Calculations on ZrTi3Co2Ni2Ge4 (space group Pm) (at 3 GPa) with r2SCAN meta-GGA yield an a-axis length of 6.280 angstrom, a b of 3.750 angstrom, a c of 7.068 angstrom, a calculated density of 7.590 g/cm^3, an average nearest-neighbor distance ⟨dNN⟩ of 2.437 angstrom and a smallest first-neighbour distance of germanium of 2.327 angstrom.
With GGA-PBEsol, we obtain for Sn2InPd3 (space group P6/mmm, no. 191) (same cell size and shape as Ni3InSn2) a second-order elastic constant C33 of 432.8 GPa, a second-order elastic constant C44 of 68.36 GPa, a Poisson's ratio (Hill) of 0.366, a longitudinal sound velocity vl (polycrystalline) of 5.911 km s⁻¹, a S-wave velocity of the polycrystalline material of 2.717 km s⁻¹ and a θD from elastic constants of 356.0 K.
With BLYP+D3, we obtain for C12H8O4S4 (space group C2221, no. 20) an electron effective mass m* of 1.85 m₀.
With r2SCAN+rVV10, we obtain for TaPtNi2 (space group P4/mmm) an average volume per atom of 13 Å^3/atom.
With GGA-PBEsol, we obtain for LaPd3 (space group P63/mmc) a calculated density of 10.58 g/cm^3, an average nearest-neighbor distance ⟨dNN⟩ of 2.864 angstrom, an a-axis length of 5.872 angstrom, a c of 9.633 angstrom and a mean distance d_avg of the 12 nearest atoms from the La site of 2.956 angstrom.
With r2SCAN meta-GGA, we obtain for Pb2Ge3HgTe6 (space group C2/m, no. 12) (same cell size and shape as Pb2Sn3HgTe6) a DOS within ~0.4 eV of EF of 0.360 states/eV per atom.
Calculations on FeMnGe (space group Pmmn, no. 59) (ε_biax = +1.6% in the (001) plane) with optB88-vdW yield a DOS within ~0.2 eV of EF of 0.585 states/eV per atom, a spin polarization ratio near the Fermi energy of -43.11 % and a largest on-site spin moment of 2.817 μ_B.
Calculations on Tl5Ir2Ba (space group Immm, no. 71) with GGA-PBEsol yield a calculated bandgap of 0.0 eV.
With vdW-DF2, we obtain for Fe3CoN4 (space group Pmm2, no. 25) (remark: doubtful: it includes the strain energy of another functional's geometry) a total energy with respect to the Pc-ordered phase of -1.104 meV per atom.
With HSE06 hybrid DFT, we obtain for UPtSn (space group P-62m) (+1.5% uniaxial strain along [1-100], other dimensions held) a DOS within ~0.2 eV of EF of 0.373 states/eV per atom, a spin polarization ratio near the Fermi energy of 61.46 % and a largest on-site spin moment of 2.642 μ_B.
Calculations on CrMo6Ta (space group Cm, no. 8) with GGA-PBEsol yield a DOS within ~0.4 eV of EF of 0.598 states/eV per atom, a maximum zone-centre phonon frequency ω_max of the modelled cell of 269.4 cm^-1 and a total energy with respect to the Cmmm-ordered phase of -4.963 meV per atom.
With SevenNet-0 (machine-learned potential), we obtain for BiAuCs2 (space group Cmcm, no. 63) a compression modulus of 13 GPa.